V_O filled by one H in low-density amorphous InGaZnO4 (mass density 4.75 g/cm³) (defect charge -1, H bridging two In at 1.85 and 2.04 Å, H to nearest O 2.77 Å) was studied in DFT (r2SCAN) (remark: a learned potential made the glass; this method's wavenumbers just missed their lab check), where its top harmonic frequency among the H vibrations equals 1401 cm-1 and its net Bader charge of H equals -0.45 e.